- La2YLuO6 [P3m1], +1% uniaxial strain along [11-20]: revPBE theoretical band gap 3.41 eV
- TiZrSe₂Te₂, two-dimensional (2D) nanosheet: LDA density of states within about 0.2 eV of the Fermi level 0.297 states/eV per atom
- Hf3GeO8 [C2/m]: PBEsol hole mass (harmonic mean over directions) 2.004 m_e
- PbCaW₂S₆ [P4/mmm]: SevenNet-l3i5 (machine-learned potential) formation energy -0.42 eV per atom